Formula & Space group & System & measured & Theory & Remark & Result \\
\hline
Sn3GeSi2 & P3m1 & - & - & revTPSS & - & calculated HOMO-LUMO gap 0.000 eV \\
rocksalt lutetium monosulfide(110) & Fm$\bar{3}$m, no. 225 & 11.3 Å film & - & PBEsol & - & WF 3.11 eV \\
iron nickel boride FeNiB & Ima2, no. 46 & (010)-oriented surface, 7.5 Å film & - & SevenNet-0 (machine-learned potential) & - & γ$_{surf}$ 2.41 J/m2 \\
barium platinum silicide BaPtSi & P2$_1$3, no. 198 & (001)-oriented surface, 6.6 Å film & - & PBE & - & density of states N(E) averaged over approximately E$_F$ ± 0.2 eV 0.419 states/eV per atom \\
gallium monophosphide(0001) & R$\bar{3}$m, no. 166 & 19.3 Å film & GaP (F-43m): work function 4.7 eV & LDA & - & WF 4.81 eV \\
ZrTe2 & P-3m1 & sheet, 2 layers & - & LDA & - & density of states N(E) averaged over approximately E$_F$ ± 0.2 eV 0.324 states/eV per atom \\
zinc-blende FeN & F-43m & (110) surface, 7.5 Å film & - & PBE & doubtful & density of states N(E) averaged over approximately E$_F$ ± 0.2 eV 0.595 states/eV per atom \\
cadmium indium gallium sulfide Cd$_2$In$_3$GaS$_8$ & C2, no. 5 & - & - & r2SCAN+D3(BJ) & - & direction-averaged hole mass m$_h$ (harmonic mean) 0.561 m0 \\
HfSSe & C2/m, no. 12 & two-dimensional structure, 1 layer & - & rev-vdW-DF2 & - & CBM depth below vacuum 5.35 eV \\
8H-zinc(II) sulfide & - & - & band gap 3.83 eV (8H) & PBE0@PBE & - & calculated width of the largest electronic gap close to E$_F$ 4.179 eV; calculated HOMO-LUMO gap 4.179 eV \\
iron nickel selenide Fe$_2$NiSe$_3$ & P2$_1$/m, no. 11 & - & - & rev-vdW-DF2 & doubtful & enthalpy of formation -0.28 eV atom⁻¹ \\
cadmium mercury zinc telluride Cd$_2$HgZn$_2$Te$_5$ & Cm, no. 8 & - & - & HSE06 & doubtful: it includes the strain energy of another functional's geometry & enthalpy of mixing ΔH$_{mix}$ from the Imm2 end members Cd$_3$Zn$_2$Te$_5$ and Hg$_3$Zn$_2$Te$_5$ 0.549 meV atom⁻¹ \\
PbSnSeTe & R3m & (11-20) surface, 4.4 Å film & - & SCAN & - & IP 4.75 eV \\
MnP-type IrSi & Pnma & - & formation enthalpy -134 kJ/mol, or -0.694 eV/atom (298 K) & MACE-MPA-0 (machine-learned potential) & - & enthalpy of formation -0.71 eV atom⁻¹ \\
Ta2MoSi6 & C222 & (001) surface, 13.1 Å film & - & PBEsol & - & γ$_{surf}$ 2.51 J/m2 \\
CsHgF3 & P4/mmm & neutral Hg vacancy, under -1.2% of biaxial strain in the (001) plane, 30-atom cell, from the pure elements & - & MACE-MPA-0 (machine-learned potential) & - & E$_f$ 2.64 eV \\